Calculated properties

crystal & case & method & remark & thermochemical reaction threshold ΔE(0 K) [eV] \\
\hline
gas-phase ion-pair formation e⁻ + Ir(Me-amd)(cod) → Ir(cod)⁺ + Me-amd⁻ + e⁻ & Me-amd: N,N'-dimethylacetamidinato, cod: 1,5-cyclooctadiene & B2GP-PLYP-D3(BJ)//ωB97X-D3(BJ) & not checked against measurements & 9.09 \\